Computed values

BLYP predicts that Ba substituting for Cs in CsAgF3 [I4/mcm] (1 in 6) has a density of states within about 0.4 eV of the Fermi level of 0.291 states/eV per atom. PBEsol predicts that Bi_Ge in A15 Nb3Ge [Pm-3n] (12.5% Bi doping) (remark: doubtful) has a density of states within about 0.4 eV of the Fermi level of 0.958 states/eV per atom.